First-principles data

1. PdLi2I6, two-dimensional crystal: DFT-HSE06 ionization energy 6.7 eV
2. Cs2CdGeTe4 (space group I-42m), (100) surface, 13.5 Å film: DFT-r2SCAN ionization energy 5.3 eV
3. RbCl2 (space group #139), (100) surface, 6.7 Å film: DFT-PBEsol ionization energy 5.0 eV
4. HfPt3S8 (space group C2/m), sheet, 1 layer: DFT-r2SCAN ionization energy 6.5 eV
5. Ga3TeSeS (space group #8), two-dimensional crystal, 2 layers: PBEsol+D3(BJ) (remark: doubtful) ionization energy 5.0 eV
6. Cd3O2S (space group #9), (010) surface, 5.7 Å film: r2SCAN+rVV10 ionization energy 6.2 eV
7. SnAg2Se3 (space group #36), (010) surface, 7.3 Å film: DFT (LDA) ionization energy 5.6 eV
8. RbBS2, (11-20) film, about 8 Å thick, with Cs for the outermost Rb: DFT-r2SCAN ionization energy 4.0 eV
9. Cd3HgS3Se (space group Cm), (010) surface, 10.4 Å film: r2SCAN+D4 ionization energy 6.1 eV
10. SnCuScSe2Te (space group #63), (110) surface, 11.3 Å film: SCAN+rVV10 ionization energy 5.3 eV
11. LaAuZnAs2 (space group P3m1), (11-20) surface, 4.3 Å film: vdW-DF2 ionization energy 4.2 eV
12. Pb3S2Se (space group #71), (100) surface, 4.2 Å film: HSEsol+SOC ionization energy 5.3 eV
13. TiHf2S6 (space group P-31m), sheet, 1 layer: r2SCAN+rVV10 ionization energy 6.5 eV
14. GeSi5 (space group #13), (010) surface, 10.9 Å film, hydrogen-capped: DFT-HSE06 (remark: doubtful: the cell's symmetry or starting geometry may have kept it from a lower structure) ionization energy 5.3 eV
15. HgTi2Br4 (space group #12), (010) surface, 6.9 Å film: DFT-r2SCAN ionization energy 4.6 eV
16. beta-YF3-type GdF3, (010) surface, 10.4 Å film: DFT-r2SCAN ionization energy 9.3 eV
17. CdMgSSe (space group #8), (010) surface, 8.3 Å film: DFT (LDA) ionization energy 6.2 eV
18. SnPb2S3 (space group #71), (100) surface, 8.3 Å film: DFT-HSE06 ionization energy 4.9 eV
19. Al5PAsSb3 (space group #44), (010) surface, 8.4 Å film: vdW-DF2 ionization energy 4.9 eV
20. BiIn2SbTe6, sheet: r2SCAN+rVV10 (remark: doubtful) ionization energy 5.1 eV
21. AlCuTe2 (space group #6), two-dimensional crystal, 1 layer: r2SCAN+D3(BJ)+SOC ionization energy 4.6 eV
22. chalcopyrite CuBSe2 (space group I-42d), (110) surface, 3.7 Å film: DFT-PBEsol ionization energy 5.7 eV
23. NiRb2Br5 (space group #107), (100) surface, 11.1 Å film: DFT-PBEsol ionization energy 5.9 eV
24. Na2CN2 (space group C2/m), (010) surface, 14.8 Å film: HISS ionization energy 5.5 eV